Calculated properties

Formula, Space group, System, Method, Result
TaPd2In, P4/mmm, -, v2-sregTM, DOS within ~0.2 eV of EF 0.764 states/eV per atom; mean carrier speed at the Fermi energy 3.356 10⁵ m/s
Ga₃BN₂Sb₂, Pm, -, r²SCAN+D4+SOC, DOS within ~0.2 eV of EF 0.224 states/eV per atom
L12 Pt₃In, Pm3̄m, [110] axis strained uniaxially by +0.8%, PBEsol, "DOS within ~0.2 eV of EF 0.747 states/eV per atom; mean carrier speed at the Fermi energy 3.964 10⁵ m/s; energy difference ΔE with respect to the unstrained lattice 0.671 meV atom⁻¹; σ (uniaxial, tension positive) 1.633 GPa"
V2CTe, P63/mmc, -, r²SCAN+SOC, DOS within ~0.2 eV of EF 0.883 states/eV per atom
tungsten, Im3̄m, -, PBEsol, DOS within ~0.2 eV of EF 0.460 states/eV per atom; mean carrier speed at the Fermi energy 8.183 10⁵ m/s; ΔE (vs. Pm3̄n phase) -100.3 meV atom⁻¹
RhAgPtAl5, P3m1, -, WC, DOS within ~0.2 eV of EF 0.210 states/eV per atom
L12 TaCo₃, -, -, PBEsol, DOS within ~0.2 eV of EF 0.991 states/eV per atom; mean carrier speed at the Fermi energy 2.523 10⁵ m/s
Ir4Al5, P-1, on the lattice of Ag4Al5, HSE06, DOS within ~0.2 eV of EF 0.476 states/eV per atom
NiAs-type AlAs, P63/mmc, "+2% biaxial strain in the (0001) plane, other dimensions held", LDA, DOS within ~0.2 eV of EF 0.195 states/eV per atom; mean carrier speed at the Fermi energy 7.053 10⁵ m/s; energy difference ΔE with respect to the unstrained lattice 8.429 meV atom⁻¹; ⟨σ∥⟩ (tension positive) 3.701 GPa
SRO, P6₃mc, 15 GPa, r2SCAN, DOS within ~0.2 eV of EF 0.668 states/eV per atom
ordered Hf₀.₁₂₅Zr₀.₈₇₅, Immm, "ε_biax = +2.4% in the (100) plane, all other strains zero", SCAN+rVV10, DOS within ~0.2 eV of EF 1.046 states/eV per atom
ordered TiP₀.₅Sb₀.₅, P6₃/mmc, [112̄0] axis strained uniaxially by -2%, LDA+SOC, "DOS within ~0.2 eV of EF 0.347 states/eV per atom; energy difference ΔE with respect to the unstrained lattice 3.489 meV atom⁻¹; σ (uniaxial, tension positive) -3.137 GPa"